DFT results

gamma-Ca2SiO4 in Pnma by r²SCAN -> share of the positive part of the expansion at 300 K that modes with a negative Grüneisen parameter cancel, by r2SCAN 7 %, mean linear thermal expansion at 300 K in the full quasi-harmonic approximation by r2SCAN 8.2 10⁻⁶/K, product of Young's modulus and the square of r2SCAN's mean linear expansion at 300 K 8.5 J/(m³ K²); vs experimental value: Ca2SiO4 (β, P21/c): linear thermal expansion coefficient 14.4 10⁻⁶/K (mean over a temperature range)
Hf3Ga2 in P4/mbm by GGA-PBEsol -> shear modulus 76 GPa, Young's modulus 192 GPa
Sn<sub>3</sub>MoO<sub>6</sub> in C2/c by HSE -> calculated band gap 2.20 eV
Mn<sub>7</sub>Fe in Im-3m by r2SCAN+DMFT at 600 K with a fixed double counting, paramagnetic, with an assumed rate for phonons -> resistivity at 600 K by DMFT 107 μΩ cm, Seebeck coefficient at 600 K by DMFT -3.7 μV/K
MgBeSi2P4 in I-4 by r²SCAN -> calculated least direct gap 1.57 eV
Cu<sub>2</sub>CdSiTe<sub>3</sub>S in Cm by r²SCAN -> lattice thermal conductivity in its best direction at 300 K by the Boltzmann equation in r2SCAN 4.03 W/(m K)
ZnSb2O6 in P42/mnm by r²SCAN -> shear modulus 95 GPa, Young's modulus 245 GPa
Fe7Ni5 in P4/mmm by r²SCAN -> largest atomic moment 2.95 μB, magnetisation 1.98 T, size of the spin polarisation at Fermi level 58 %, lead of parallel spins over the best other order 20 meV per magnetic atom